First-principles data

Calculations on LaFe2Pb (P6_3/mmc) with DFT-LDA yield a bulk modulus B0 of 86 GPa.
Calculations on Zr2PdSi2 (P4/mbm) with r2SCAN meta-GGA yield a formation energy per atom of -0.96 eV/atom.
With DFT (PBEsol), we obtain for Al3Cu3SeS5 (P31m) (in the unit cell of Sc3Cu3SeS5) a hole conductivity effective mass (directional harmonic mean) of 0.929 m_e.
With DFT (PBEsol), we obtain for Hf2ZrTaO8 (Pmm2) a density of electronic states g(E) within roughly 0.4 eV on either side of the Fermi level of 0.383 states/eV per atom.
Calculations on thiourea (CH4N2S) phase VI (at 3 gigapascals) with r2SCAN+D3(BJ)-ATM yield a theoretical band-gap energy of 3.33 eV.
Calculations on La2Li2HfZrPt4 (C222) with DFT (PBEsol) yield a Debye temperature from elastic constants of 165.2 K.
With PET-OMat-S (machine-learned potential), we obtain for InBi3Se2Te4 (Imm2) (remark: without LO-TO splitting) an ω_max(Γ) of 129 cm-1.
Calculations on C16H10ZnN4S4 (C2) with HSE06+D3(BJ) yield an electron effective mass of 2.83 m_e.
Calculations on TiIr4Ge3 (I4/mmm) with HSE06 hybrid DFT yield a density of electronic states g(E) within roughly 0.2 eV on either side of the Fermi level of 0.529 states/eV per atom.
With r2SCAN meta-GGA, we obtain for MgTi2TaO6 (R3) (+1.6% (0001) biaxial strain, out-of-plane dimension fixed) (remark: doubtful: the average over energy may be far from the value at the Fermi level itself, and can even change the other way) a density of electronic states g(E) within roughly 0.2 eV on either side of the Fermi level of 0.451 states/eV per atom.
Calculations on MoMnIr6 (P-6m2) with vdW-DF-cx (remark: not the ground state; doubtful: it includes the strain energy of another functional's geometry) yield a formation energy per atom of -0.24 eV/atom.
Calculations on MgAu5Zn2 (I4/mmm) (on the lattice of MgAu5Ag2) with DFT (PBEsol) yield a C33 of 116.1 GPa, a C44 of 25.91 GPa, a Poisson's ratio (Hill) of 0.413, a polycrystalline longitudinal sound velocity of 3.104 km s⁻¹, a polycrystalline transverse sound velocity of 1.195 km s⁻¹ and a Debye temperature from elastic constants of 157.6 K.